First-principles data

Within HISS, the (110) face of SnS (tin(II) sulfide) [P4/nmm, tetragonal] (8.8-Å-thick slab) (remark: doubtful: it includes the strain energy of another functional's geometry) is found to have a specific surface energy of 0.15 J/m^2. The (110) face of TaRuFeAl [F-43m, cubic] (8.5-Å-thick slab) was studied in r²SCAN+rVV10, where its specific surface energy equals 3.10 J/m^2. Within PET-MAD-S 1.6 (machine-learned potential), the (010) face of CuZn3Ga [Cmcm, orthorhombic] (5.7-Å-thick slab) is found to have a specific surface energy of 0.97 J/m^2. The (11-20) face of Ca4PdAu2Ag [R-3m, rhombohedral] (5.0-Å-thick slab) was studied in DFT-PBEsol, where its specific surface energy equals 0.65 J/m^2. Within DFT-HSE06, the (0001) surface of La2O3 [R-3c] (10.3 Å film) is found to have a specific surface energy of 0.99 J/m^2. Within DFT-HSE06, the (0001) face of Ta2W2Mo [R-3m, rhombohedral] (13.7-Å-thick slab) (remark: doubtful: it includes the strain energy of another functional's geometry) is found to have a specific surface energy of 3.63 J/m^2. Within DFT-HSE06, the (110) face of Mn4FePtNi4 [P4mm, tetragonal] (6.1-Å-thick slab) (remark: doubtful: it includes the strain energy of another functional's geometry) is found to have a specific surface energy of 1.79 J/m^2. Within DFT-r2SCAN, the (100) surface of TaNbSn [I4mm] (3.5 Å film) is found to have a specific surface energy of 2.07 J/m^2.